DFT-PBEsol gives the band of the symmetric C-H stretch of CH3 bonded to O (2 modes per cell) at the reacting site after the step O-Hf(OMe)3* → O-HfH(OMe)2* + H2C=O (earlier: Hf(OMe)4 monomer binds at O-H and loses OMe as MeOH) on α-cristobalite SiO2(101) with 4.9 single silanols per nm² (1.6 nm² cell) (remark: not checked against measurements; another conformer than in r2SCAN+rVV10; the product may have lower forms) an infrared intensity (per cell, field normal to the surface) of 57 km/mol.